DFT results

Compound; Space group; System; Theory; Result
B2 Co3 Zr1; R-3m; Ta_Zr (site 1 of 2), 1 of 6 replaced; r²SCAN+SOC; density of states N(E) averaged over approximately EF ± 0.4 eV 0.499 states/eV per atom
bismuth sulfide; P-1; Va_S[0] (6-fold site), 30 atoms/cell; DFT-PBEsol; computed energy separation between the highest filled and lowest empty states 0.095 eV
ZrMoS2Te2; P3m1; neutral S vacancy (next to 3 Zr), 24-atom cell, from the pure elements; rVV10; defect formation enthalpy ΔHf 3.33 eV
Ca1 I1 Te1 Tl1; -; Br_I in a sheet, 1 of 9 replaced; SevenNet-l3i5 (machine-learned potential); energy of substitution -0.55 eV